First-principles data

hexagonal MgCdZnSe₃ (space group P6₃mc, #186) / DFT-r2SCAN / formation energy from the elements: -1.0 eV per atom
tetragonal MgCd₃Ta₂Pd₁₈ (space group I4mm, #107) / DFT-HSE06 (remark: doubtful: it includes the strain energy of another functional's geometry) / formation energy from the elements: -0.6 eV per atom
V2RhPt3 (space group Pmm2) / r²SCAN+SOC / formation energy from the elements: -0.5 eV per atom
In6Ga3BP4As6 (space group C2) / DFT-PBEsol (remark: doubtful: it relaxed to a cell whose proportions differ from the given one's by over 8%) / formation energy from the elements: -0.2 eV per atom
cubic MnRuCoSn (space group F4̄3m, #216) / DFT (LDA) (remark: doubtful: it includes the strain energy of another functional's geometry) / formation energy from the elements: 0.0 eV per atom
monoclinic Mo₂STe₃ (space group Pm, #6) / revTPSS (remark: doubtful: it includes the strain energy of another functional's geometry) / formation energy from the elements: -0.4 eV per atom
hexagonal Pd₆Ge₂As (space group P6̄2m, #189) / rMS-RPBEl (remark: doubtful: it includes the strain energy of another functional's geometry) / formation energy from the elements: -0.6 eV per atom
monoclinic Ag₈In₂Sn (space group C2/m, #12) / DFT (LDA) (remark: doubtful: it includes the strain energy of another functional's geometry) / formation energy from the elements: 0.0 eV per atom
tetragonal SrAgAl₅Ga (space group P4mm, #99) / DFT-HSE06 / formation energy from the elements: -0.2 eV per atom
hexagonal La₆In₂Al (space group P6̄2m, #189) / DFT (LDA) (remark: doubtful: it includes the strain energy of another functional's geometry) / formation energy from the elements: -0.3 eV per atom
trigonal Si₅C₃ (space group P3m1, #156) / DFT-r2SCAN / formation energy from the elements: 0.1 eV per atom
orthorhombic LaCeCoNiN (space group Imma, #74) / SevenNet-l3i5 (machine-learned potential) / formation energy from the elements: -0.6 eV per atom
heazlewoodite-type trinickel diselenide / r²SCAN+rVV10 / formation energy from the elements: -0.3 eV per atom [experiment: formation enthalpy = -179.5 kJ/mol (298.15 K, direct reaction calorimetry)]
orthorhombic Nb₃VMo₂Si₂ (space group Pmm2, #25) / DFT-r2SCAN / formation energy from the elements: -0.4 eV per atom
hexagonal NbPd₃ (space group P6₃/mmc, #194) / PET-OMat-S (machine-learned potential) / formation energy from the elements: -0.4 eV per atom
tetragonal NbRu₃Ge₂ (space group P4/mmm, #123) / DFT-PBEsol / formation energy from the elements: -0.3 eV per atom